Calculated properties

When ZrO₂:Co (Pca2₁, 9.38% cation-site substitution, 4.69% of O sites vacant for charge balance) (stress-free, one quasi-random Zr29Co3O61 cell, single domain, axis 1 the long one and 3 along the polarization as counted from fluorite) is calculated with r²SCAN (remark: not checked against measurements), the piezoelectric constant d33 is -0.5 pm/V, the piezoelectric constant d31 is -0.7 pm/V, the piezoelectric constant d32 is -2.8 pm/V, the piezoelectric constant d15 is -1.2 pm/V, the piezoelectric constant d24 is 10.0 pm/V and the piezoelectric constant d33,f of a clamped film (along c) is -1.79 pm/V. We ran LDA on wurtzite-type AlN with calcium substituted on 25% and germanium on 25% of the cation sites (stress-free, one quasi-random Al24Ca12Ge12N48 cell, single domain) (remark: the same calculation in r2SCAN+rVV10 missed its lab check) and found that its piezoelectric constant d33 is 10.1 pm/V, its piezoelectric constant d31 is -4.4 pm/V, its piezoelectric constant d15 is -4.5 pm/V and its piezoelectric constant d33,f of a clamped film (along c) is 6.22 pm/V. When HfO₂:Mg (Pca2₁, 9.38% cation-site substitution, 4.69% of O sites vacant for charge balance) (stress-free, one quasi-random Hf29Mg3O61 cell, single domain, axis 1 the long one and 3 along the polarization as counted from fluorite) is calculated with r²SCAN (remark: not checked against measurements; uncertain, as one strain is very soft; functionals disagree widely), the piezoelectric constant d33 is -1.5 pm/V. When w-AlN:(Si,C) with Si substituting 8.33% of cations and C substituting 8.33% of anions (stress-free, one quasi-random Al44Si4C4N44 cell, single domain) is calculated with r2SCAN+rVV10 (remark: this method missed its lab check), the piezoelectric constant d33 is 5.2 pm/V, the piezoelectric constant d31 is -2.1 pm/V, the piezoelectric constant d15 is -2.4 pm/V and the piezoelectric constant d33,f of a clamped film (along c) is 4.02 pm/V. We ran r²SCAN on wurtzite-type AlN with magnesium substituted on 16.7% and hafnium on 16.7% of the cation sites (stress-free, one quasi-random Al32Mg8Hf8N48 cell, single domain) (remark: the same calculation in r2SCAN+rVV10 missed its lab check) and found that its piezoelectric constant d33 is 15.4 pm/V, its piezoelectric constant d31 is -5.5 pm/V, its piezoelectric constant d15 is -2.7 pm/V and its piezoelectric constant d33,f of a clamped film (along c) is 9.74 pm/V. When polar Pca2₁ ZrO₂ with cation-site fractions of 6.25% Gd and 6.25% Ta (stress-free, one quasi-random Zr28Gd2Ta2O64 cell, single domain, axis 1 the long one and 3 along the polarization as counted from fluorite) is calculated with HSE (remark: not checked against measurements), the piezoelectric constant d33 is -1.8 pm/V, the piezoelectric constant d31 is -5.1 pm/V, the piezoelectric constant d32 is -2.3 pm/V, the piezoelectric constant d15 is -4.2 pm/V, the piezoelectric constant d24 is 7.9 pm/V and the piezoelectric constant d33,f of a clamped film (along c) is -3.90 pm/V. When wurtzite AlN with Ti on 4.17% of the cation sites and C on 4.17% of the anion sites (stress-free, one quasi-random Al46Ti2C2N46 cell, single domain) is calculated with LDA (remark: the same calculation in r2SCAN+rVV10 missed its lab check), the piezoelectric constant d33 is 6.7 pm/V, the piezoelectric constant d31 is -2.7 pm/V, the piezoelectric constant d15 is -2.8 pm/V and the piezoelectric constant d33,f of a clamped film (along c) is 4.91 pm/V. We ran r2SCAN+rVV10 on wurtzite-type GaN with zinc substituted on 33.3% and tantalum on 16.7% of the cation sites (stress-free, one quasi-random Ga24Zn16Ta8N48 cell, single domain) (remark: this method missed its lab check) and found that its piezoelectric constant d33 is 8.2 pm/V, its piezoelectric constant d31 is -3.1 pm/V, its piezoelectric constant d15 is -2.7 pm/V and its piezoelectric constant d33,f of a clamped film (along c) is 5.59 pm/V. When w-AlN:(Ti,C) with Ti substituting 2.08% of cations and C substituting 2.08% of anions (stress-free, one quasi-random Al47TiCN47 cell, single domain) is calculated with r²SCAN (remark: the same calculation in r2SCAN+rVV10 missed its lab check), the piezoelectric constant d33 is 5.2 pm/V, the piezoelectric constant d31 is -2.1 pm/V, the piezoelectric constant d15 is -2.3 pm/V and the piezoelectric constant d33,f of a clamped film (along c) is 3.99 pm/V. We ran HSE on wz-Ga₀.₇₅Sc₀.₂₅N with a cation-site Al concentration of 8.33% (stress-free, one quasi-random Ga32Sc12Al4N48 cell, single domain) (remark: the same calculation in r2SCAN+rVV10 missed its lab check) and found that its piezoelectric constant d33 is 8.8 pm/V, its piezoelectric constant d31 is -3.5 pm/V, its piezoelectric constant d15 is -2.9 pm/V and its piezoelectric constant d33,f of a clamped film (along c) is 5.70 pm/V. We ran GGA-PBEsol on wz-AlN with a cation-site Y concentration of 4.17% (stress-free, one quasi-random Al46Y2N48 cell, single domain) (remark: the same calculation in r2SCAN+rVV10 missed its lab check) and found that its piezoelectric constant d33 is 7.2 pm/V, its piezoelectric constant d31 is -3.0 pm/V, its piezoelectric constant d15 is -3.6 pm/V and its piezoelectric constant d33,f of a clamped film (along c) is 5.12 pm/V. We ran r2SCAN+rVV10 on polar Pca2₁ Hf₀.₅Zr₀.₅O₂ with cation-site fractions of 12.5% La and 12.5% Ta (stress-free, one quasi-random Hf12Zr12La4Ta4O64 cell, single domain, axis 1 the long one and 3 along the polarization as counted from fluorite) (remark: not checked against measurements; the polar phase is strongly distorted; uncertain, as one strain is very soft) and found that its piezoelectric constant d33 is -8.1 pm/V, its piezoelectric constant d31 is -15.1 pm/V, its piezoelectric constant d32 is -1.6 pm/V, its piezoelectric constant d15 is -19.7 pm/V and its piezoelectric constant d24 is 17.6 pm/V.